Calculated properties

[a mean-field microkinetic model on RPBE//rev-vdW-DF2 (worse than guessing on published processes)] three-step thermal ALD of Mo on the Mo(110) surface with sequential Mo(CO)6, HI and H2 exposures, doses: 10 Pa for 2 s then 100 Pa for 10 s then 100 Pa for 10 s, with 5 s purges (remark: this model missed its lab check; the model has no sink for the precursor's carbon, so any that stays limits growth; saturation is unsure, as dense layers rebuild the surface; unlimited, CVD-like growth from an endless supply of gas, with solid C favoured): net Mo growth per cycle (300 °C) = 480 atoms/nm²